A 2D sheet of SnSe was studied in PET-OMat-S (machine-learned potential), where its lowest optical phonon at the zone centre (negative if imaginary) equals 46.41 cm⁻¹.
Heusler VFe$_{2}$Al was studied in DFT-PBEsol, where its lowest optical phonon at the zone centre (negative if imaginary) equals 236.8 cm⁻¹.
ScInGa$_{2}$O$_{6}$ (space group R3) was studied in MACE-MPA-0 (machine-learned potential), where its shear modulus (Hill average) equals 72.65 GPa, its Young's modulus (Hill average) equals 191.6 GPa, its elastic constant C11 equals 295.3 GPa, its elastic constant C12 equals 144.6 GPa, its elastic constant C13 equals 109.4 GPa and its elastic constant C33 equals 273.2 GPa.
Within rev-vdW-DF2, TaNbRu2 (space group P4/mmm) (+1.6% biaxial strain in the (001) plane, other dimensions held) is found to have a density of states within about 0.2 eV of the Fermi level of 0.907 states/eV per atom and a mean Fermi velocity of 3.728 10⁵ m/s.
Within MS2, PtRu$_{2}$CoSi$_{4}$ (space group Pm) is found to have a density of states within about 0.2 eV of the Fermi level of 0.200 states/eV per atom, a spin polarisation near the Fermi level of 11.20 % and a largest spin moment on one atom of 0.468 μB.
AsBN$_{2}$ (space group R3m) was studied in DFT (LDA), where its lowest optical phonon at the zone centre (negative if imaginary) equals 26.87 cm⁻¹.
Within DFT-PBEsol, WCrO$_{6}$ (space group P4/mmm) (under 3 GPa pressure) is found to have a change in volume of -1.292 %.
LaB3O6 (space group C2) was studied in MACE-MPA-0 (machine-learned potential), where its formation energy equals -2.91 eV per atom.
Within DFT-r2SCAN, W$_{2}$MoS$_{6}$ (space group P3m1) is found to have a hole mass (harmonic mean over directions) of 0.711 m_e.
In experiments on AlSb (F-43m), the hole mass is 0.4 m_e (mean value) and the melting point is 1330 K (sphalerite). AlSb was studied in DFT-r2SCAN, where its hole mass (harmonic mean over directions) equals 0.198 m_e and its melting point equals 1394 K.
Within DFT-PBE, a sheet of W2MoTe2SSe3 (-1.5% biaxial strain in its plane) is found to have a theoretical smallest direct gap of 1.472 eV.
Within DFT-r2SCAN, A15 Nb$_{3}$Ga is found to have a formation energy of -0.24 eV per atom.
Within MS2, InFeCrO$_{4}$ (space group R3m) (remark: doubtful: it includes the strain energy of another functional's geometry) is found to have a formation energy of -1.64 eV per atom.
Experimentally, unstrained LiTaO3 (R3c) has a band gap of 4.7 eV. Within DFT-PBEsol, ferroelectric LiTaO3 (space group R3c) (+1% uniaxial strain along [11-20], other dimensions held) is found to have a theoretical band gap of 3.64 eV.
PbZn$_{5}$SeTe$_{5}$ (space group P3m1) was studied in MACE-MPA-0 (machine-learned potential) (remark: without LO-TO splitting), where its highest zone-center phonon frequency equals 184 cm⁻¹.
Within PET-OMat-S+D3(BJ) (machine-learned potential), GaAlBi$_{2}$ (space group P$\bar{4}$m2) (-2% uniaxial deformation along [001]) is found to have a volume of 32.1 Å³ per atom.